Compound & System & Functional & Remark & Result \\
\hline
step in which adsorbed NbBr$_5$ and adsorbed SiI$_3$ react to give adsorbed NbBr$_4$ and adsorbed SiBrI$_3$ on Si-terminated NbSi$_2$(10-12) & - & RPBE//rev-vdW-DF2 & further bonds break past the saddle & barrier height from the separately adsorbed reactants 1.26 eV \\
monoclinic HfO$_2$ (-111) surface after fluorination (18.3 × 10¹⁴ F atoms/cm²) & surface F atom (bonded to 2 Hf; 0.9 Å below the surface's top heavy atom; one of 9 alike) & r²SCAN+rVV10 & the surface is metastable, as it has a lower form & min. F-Hf bond distance 2.04 angstrom; length of the longest fluorine–hafnium bond 2.32 angstrom \\